Calculated properties

## HfV<sub>3</sub>O<sub>9</sub> (hafnium vanadium oxide) [C2]
r2SCAN+U results
remark: the magnetic order is undecided
magnetic moment: 0.08 μB per atom

## PrCo2In [Pmma]
r²SCAN results
remark: 4f moments left out; the magnetic order is undecided
largest atomic moment: 2.03 μB
magnetisation: 0.55 T
size of the spin polarisation at Fermi level: 5 %
lead of parallel spins over the best other order: 2 meV per magnetic atom

## BaAu<sub>3</sub>Sb (barium gold antimonide) [P4/nmm]
r²SCAN results
volume: 25.6 Å³ per atom

## AlHS [Pnnm]
r2SCAN+rVV10 results
volume: 17.0 Å³ per atom